r²SCAN gives a 2D sheet of PtSn2Hf2Se10 an electron affinity (EA) of 4.91 eV. PBEsol predicts that the (100) surface of EuHBr [P4/nmm] (8.1 Å film) has an electron affinity (EA) of 2.01 eV. WC predicts that the (110) surface of PtNiSb4 [P2/m] (6.3 Å film) has an electron affinity (EA) of 4.50 eV. r²SCAN predicts that a 2D sheet of ordered GaSe0.5S0.5 [R3m] (1L) (remark: doubtful) has an electron affinity (EA) of 3.48 eV. WC predicts that the (010) surface of Na4TlI5 [Immm] (13.2 Å film) has an electron affinity (EA) of 1.92 eV. r²SCAN gives the (110) Al2InAs3 surface [Cmc21] (film 12.3 angstroms in thickness) an electron affinity (EA) of 3.71 eV. r2SCAN-L gives the (010) RbGeF2Cl surface [P21/m] (film 18.0 angstroms in thickness) an electron affinity (EA) of 2.19 eV. PBEsol predicts that the (100) rubidium copper trichloride surface [I4/mmm] (film 6.8 angstroms in thickness) has an electron affinity (EA) of 5.78 eV. SCAN+rVV10 gives a sheet of CaPS3 [R-3] (2 layers) an electron affinity (EA) of 3.89 eV. r²SCAN predicts that the (010) TmNaS2O8 surface [P21/m] (film 6.9 angstroms in thickness) has an electron affinity (EA) of 6.33 eV. HSE06 predicts that the (010) InHg2CuSe4 surface [Cm] (film 4.2 angstroms in thickness) has an electron affinity (EA) of 3.71 eV. PBEsol predicts that the (10-11) surface of Ca3N2 [P-3m1] (17.8 Å film) has an electron affinity (EA) of 1.47 eV. PBEsol predicts that the (010) Hf2N2O surface [P21/m] (film 5.1 angstroms in thickness) has an electron affinity (EA) of 2.83 eV. BEEF-vdW predicts that the (100) Sr4SbBr5 surface [C2/m] (film 9.2 angstroms in thickness) has an electron affinity (EA) of 2.36 eV. r2SCAN+rVV10 predicts that a 2D sheet of Bi5SbS2Te7 [Cm] (1L) has an electron affinity (EA) of 4.49 eV. r²SCAN gives the (11-20) Ga2InN2As surface [P3m1] (film 7.1 angstroms in thickness) an electron affinity (EA) of 4.40 eV. In experiments on GaP (F-43m), the electron affinity is 3.75 eV. r²SCAN predicts that the (11-20) hexagonal gallium(III) phosphide surface (film 7.7 angstroms in thickness) has an electron affinity (EA) of 3.75 eV. r2SCAN+D4 gives a sheet of BiSbTe3 [R3m] (2 layers) (remark: doubtful) an electron affinity (EA) of 4.28 eV. HSE06 predicts that a (001)-oriented slab of MgAs2 (approximately 8 Å thick, with Bi on the outermost As sites) has an electron affinity (EA) of 3.13 eV. PBEsol predicts that a (110)-oriented slab of BiTl5Te4 (slab thickness of about 9 Å, indexed in the ordered cell, Tl atoms nearest the surface replaced with Ag) has an electron affinity (EA) of 3.85 eV. TM gives the (11-20) surface of In2Al2BAs5 [R3m] (8.0 Å film) an electron affinity (EA) of 4.04 eV. HSE06 gives the (010) CdPb5S6 surface [C2/m] (film 12.3 angstroms in thickness) an electron affinity (EA) of 2.95 eV. r²SCAN predicts that the (10-10) surface of Cd6S2Se3Te [P31m] (19.3 Å film) has an electron affinity (EA) of 4.34 eV. PBEsol gives the (010) ordered In0.5Ga0.5P0.75As0.25 surface [Cm] (film 6.0 angstroms in thickness) an electron affinity (EA) of 4.47 eV. PBEsol gives the (001) MgNaRbO2 surface [C2/c] (film 4.6 angstroms in thickness) an electron affinity (EA) of 1.84 eV. r²SCAN gives the (11-20) surface of TlCdSbCl6 [P312] (3.4 Å film) an electron affinity (EA) of 4.25 eV. HSE06 predicts that the (101) scheelite lutetium orthovanadate surface (film 13.5 angstroms in thickness) has an electron affinity (EA) of 2.56 eV. PBEsol gives the (110) surface of Sr2AuBi [Fm-3m] (13.9 Å film) an electron affinity (EA) of 3.07 eV. HSE06 gives a sheet of RhSbSe4 an electron affinity (EA) of 4.96 eV. HSE03 predicts that the (100) CuAg2PS4 surface [I-4] (film 11.1 angstroms in thickness) has an electron affinity (EA) of 3.79 eV. r²SCAN gives the (100) ordered Rb0.5Li0.5Cl surface [Cmcm] (film 8.2 angstroms in thickness) an electron affinity (EA) of 1.31 eV. vdW-DF-C09 gives the (100) surface of LiCaBi [Pnma] (7.7 Å film) an electron affinity (EA) of 2.59 eV.